Simulation summary

r2SCAN+rVV10 gives PdCuZnAl (space group #216) a volume of 13 Å³ per atom. r2SCAN+D3(BJ) gives W2C3 (space group P63/mmc) a volume of 10 Å³ per atom.